Relaxed structures from a DFT study of the aqueous oxidation of the Si-Ge bond of Si(GeH3)3-GeH3 (a cluster model of SiGe) by peracetic acid with HF; 3 further explicit waters, its parts already together, one-step oxidation

They can include metastable forms and fragments. Learned potentials proposed many of the starting structures.

The reactants' complex (2 C, 1 F, 4 Ge, 23 H, 6 O and 1 Si atoms, singlet), relaxed in B3LYP-D4 in a continuum of water:
37
pbc="F F F"
Ge 0.941 2.839 -1.301
Si -0.3 0.893 -1.926
Ge -2.549 1.159 -1.154
Ge 0.722 -1.091 -1.07
Ge -0.324 0.742 -4.313
O -0.393 -2.002 3.613
O -0.885 -2.734 2.487
C -1.764 -2.033 1.741
C -2.337 -2.888 0.655
O -2.054 -0.873 1.957
F 2.059 -1.714 3.144
O 2.193 0.562 2.516
O 3.699 0.81 0.361
O -0.303 1.29 2.296
H 0.334 4.095 -1.963
H 2.414 2.73 -1.754
H 0.929 3.054 0.226
H -3.284 2.179 -2.053
H -3.329 -0.17 -1.205
H -2.584 1.694 0.291
H 0.029 -2.344 -1.642
H 0.677 -1.161 0.465
H 2.205 -1.137 -1.507
H -0.946 2.011 -4.936
H -1.152 -0.475 -4.779
H 1.107 0.586 -4.871
H 0.6 -1.923 3.398
H -3.365 -3.158 0.945
H -2.382 -2.295 -0.269
H -1.753 -3.803 0.499
H 2.155 -0.516 2.797
H 1.24 0.867 2.364
H 2.713 0.669 1.662
H 3.601 1.665 -0.089
H 3.472 0.152 -0.318
H -0.89 0.506 2.23
H -0.496 1.815 1.503

The products' complex (2 C, 1 F, 4 Ge, 23 H, 6 O and 1 Si atoms, singlet), relaxed in B3LYP-D4 in a continuum of water:
37
pbc="F F F"
Ge -1.114 -1.521 1.759
Si 0.925 -0.274 1.655
Ge 0.905 1.446 3.329
Ge 2.752 -1.767 2.085
Ge 1.974 1.839 -0.486
O 1.102 0.339 0.114
O -2.77 0.618 -1.19
C -2.022 1.578 -0.994
C -2.087 2.427 0.242
O -1.089 1.945 -1.844
F -0.781 0.592 -3.905
O -2.544 -2.026 -1.891
O 1.609 -1.658 -1.712
O -0.412 -1.69 -3.338
H -2.36 -0.638 1.553
H -1.13 -2.64 0.694
H -1.223 -2.195 3.144
H 2.172 2.324 3.251
H 0.872 0.777 4.72
H -0.325 2.369 3.211
H 4.111 -1.04 1.987
H 2.644 -2.39 3.493
H 2.762 -2.92 1.055
H 1.186 3.042 0.041
H 3.39 1.765 0.107
H 1.956 1.692 -2.009
H 1.733 -2.462 -1.184
H -2.106 3.492 -0.03
H -1.173 2.258 0.832
H -2.964 2.166 0.845
H -1.022 1.347 -2.677
H -2.34 -2.483 -1.059
H -2.65 -1.08 -1.638
H 0.384 -1.722 -2.706
H 1.419 -0.945 -1.056
H -0.558 -0.643 -3.622
H -1.227 -1.921 -2.779

The reactants' complex (2 C, 1 F, 4 Ge, 23 H, 6 O and 1 Si atoms, singlet), relaxed in B3LYP-D4 in a continuum of water:
37
pbc="F F F"
Ge -2.636 -3.429 0.089
Si -0.438 -2.792 -0.607
Ge 0.652 -1.602 1.158
Ge 0.826 -4.781 -1.022
Ge -0.548 -1.561 -2.657
O 0.913 1.763 -0.492
O -0.423 1.347 -0.774
C -1.296 1.622 0.219
C -2.632 1.018 -0.079
O -1.007 2.255 1.215
F 1.845 5.251 0.955
O 3.241 1.463 2.017
O 1.048 4.215 -1.419
O 1.298 3.33 2.247
H -3.359 -4.207 -1.031
H -3.489 -2.194 0.444
H -2.569 -4.339 1.335
H -0.236 -0.507 1.774
H 1.033 -2.59 2.283
H 1.956 -0.952 0.646
H 0.932 -5.644 0.254
H 2.259 -4.44 -1.486
H 0.16 -5.634 -2.124
H 0.724 -0.717 -2.872
H -0.658 -2.56 -3.832
H -1.775 -0.631 -2.716
H 0.94 2.696 -0.884
H -2.629 -0.011 0.316
H -2.819 0.967 -1.159
H -3.413 1.595 0.431
H 1.617 4.397 1.54
H 3.607 1.169 2.866
H 2.848 0.662 1.629
H 0.176 4.568 -1.655
H 1.316 4.71 -0.611
H 0.512 2.911 1.819
H 2.023 2.652 2.184

The products' complex (2 C, 1 F, 4 Ge, 23 H, 6 O and 1 Si atoms, singlet), relaxed in B3LYP-D4 in a continuum of water:
37
pbc="F F F"
Ge -2.247 0.492 -3.619
Si -1.589 -0.557 -1.564
Ge 0.029 -2.256 -2.045
Ge -3.536 -1.548 -0.571
Ge -1.678 1.894 0.465
O -0.899 0.584 -0.56
O 0.732 0.431 2.62
C 0.833 -0.692 1.946
C -0.327 -1.623 2.128
O 1.808 -0.963 1.236
F 2.408 3.158 -0.059
O 1.747 0.983 -0.821
O 4.376 -0.043 1.883
O 2.727 2.081 2.467
H -1.045 1.194 -4.291
H -3.342 1.556 -3.389
H -2.803 -0.553 -4.61
H 0.349 -3.128 -0.815
H 1.348 -1.654 -2.571
H -0.546 -3.176 -3.144
H -4.558 -0.469 -0.153
H -3.205 -2.398 0.673
H -4.215 -2.465 -1.611
H -0.51 2.803 0.846
H -2.715 2.577 -0.439
H -2.321 1.176 1.657
H 0.758 0.897 -0.79
H -0.219 -2.121 3.106
H -1.271 -1.062 2.139
H -0.337 -2.381 1.337
H 2.112 2.226 -0.403
H 2.042 0.332 -0.151
H 1.536 1.056 2.508
H 4.92 0.027 1.084
H 3.527 -0.437 1.582
H 2.634 2.595 1.638
H 3.474 1.461 2.289
